Calculated properties

β-trisilicon tetranitride (P63/m), carbon–hydrogen complex (C_Si–H_i), charge 0, spin 1/2, about Cs symmetry, nucleus: N with 1 C at 1.47 Å and 2 Si at 1.77 to 1.80 Å, 1.47 Å from the atom with the most spin, mean of 2 alike / PBEsol on HSE06 geometries (remark: this charge is never the stable one) / isotropic ¹⁴N hyperfine coupling a: 8.75 MHz / axial ¹⁴N hyperfine coupling b (A∥ = a + 2b): 3.06 MHz / net spin on the atom (in its Voronoi cell): 0.069 electrons
indium gallium zinc oxide (P2/m), nitrogen–vacancy complex (N_O–V_O), Ga and Zn ordered in rows, charge 0, spin 1/2, on the O site with 2 Ga and 2 Zn at a mean 1.99 Å and the O site with 2 Ga and 2 Zn at a mean 2.03 Å, about C1 symmetry, nucleus: N with 2 Ga at 1.86 to 1.92 Å and 2 Zn at 1.98 to 2.00 Å, part of the defect, 3.77 Å from the atom with the most spin / DD-PBE0 on HSE06 geometries (remark: this charge is never the stable one) / isotropic ¹⁴N hyperfine coupling a: 18.7 MHz / axial ¹⁴N hyperfine coupling b (A∥ = a + 2b): 2.80 MHz / quadrupole coupling eQVzz/h of ¹⁴N: 1.13 MHz / net spin on the atom (in its Voronoi cell): 0.057 electrons
α-gallium(III) nitride, iron–hydrogen complex (Fe_Ga–H_i), charge +1, spin 5/2, about C3v symmetry, nucleus: N with 1 H at 1.01 Å and 3 Ga at 1.95 Å, 3.06 Å from the atom with the most spin / HSE / isotropic ¹⁴N hyperfine coupling a: 0.24 MHz / axial ¹⁴N hyperfine coupling b (A∥ = a + 2b): 0.45 MHz / quadrupole coupling eQVzz/h of ¹⁴N: 1.77 MHz / field-gradient asymmetry η: 0.00 / net spin on the atom (in its Voronoi cell): 0.022 electrons / net s spin on the atom (in its PAW sphere): 0.001 electrons
sinoite (disilicon dinitride oxide), fluorine–vacancy complex (F_O–V_Si), charge -1, spin 1, about C1 symmetry, nucleus: N with 2 Si at 1.64 to 1.65 Å, 3.1 Å from the atom with the most spin / PBEsol on HSE06 geometries / isotropic ¹⁴N hyperfine coupling a: 28.0 MHz / axial ¹⁴N hyperfine coupling b (A∥ = a + 2b): 5.61 MHz / quadrupole coupling eQVzz/h of ¹⁴N: -2.13 MHz / net spin on the atom (in its Voronoi cell): 0.262 electrons
w-aluminium nitride, hydrogen interstitial, charge 0, spin 1/2, about C3v symmetry, nucleus: N with 4 Al at 1.88 to 1.92 Å and 1 H at 2.11 Å, 2.11 Å from the atom with the most spin, mean of 3 alike / PBEsol on HSE06 geometries (remark: this charge is never the stable one) / isotropic ¹⁴N hyperfine coupling a: 9.57 MHz / axial ¹⁴N hyperfine coupling b (A∥ = a + 2b): 3.39 MHz / quadrupole coupling eQVzz/h of ¹⁴N: 0.21 MHz / net spin on the atom (in its Voronoi cell): 0.063 electrons
monoclinic HfO2 (P21/c), F on O's site next to N on O's site, charge -1, spin 1/2, on the O site with 4 Hf at a mean 2.20 Å and the O site with 3 Hf at a mean 2.08 Å, about C1 symmetry, nucleus: N with 4 Hf at 2.11 to 2.19 Å, part of the defect, 4.56 Å from the atom with the most spin / r²SCAN on HSE06 geometries (remark: in a test radical the isotropic part was over 25% off the all-electron value) / isotropic ¹⁴N hyperfine coupling a: 0.26 MHz / axial ¹⁴N hyperfine coupling b (A∥ = a + 2b): 0.09 MHz
bixbyite indium sesquioxide (Ia-3), nitrogen–nitrogen complex (N_O–N_O), charge +3, spin 1/2, about C1 symmetry, nucleus: N with 1 N at 1.18 Å and 2 In at 2.40 to 2.45 Å, part of the defect and with the most spin / DD-PBE0 on HSE06 geometries / isotropic ¹⁴N hyperfine coupling a: 7.48 MHz / axial ¹⁴N hyperfine coupling b (A∥ = a + 2b): 24.1 MHz / quadrupole coupling eQVzz/h of ¹⁴N: 5.08 MHz / net spin on the atom (in its Voronoi cell): 0.429 electrons
c-boron nitride, boron self-interstitial, charge +2, spin 1/2, about C3v symmetry, nucleus: N with 5 B at 1.48 to 1.71 Å, 1.48 Å from the atom with the most spin, mean of 3 alike / r²SCAN on HSE06 geometries (remark: this charge is never the stable one; in a test radical the isotropic part was over 25% off the all-electron value) / isotropic ¹⁴N hyperfine coupling a: 8.91 MHz / axial ¹⁴N hyperfine coupling b (A∥ = a + 2b): 2.53 MHz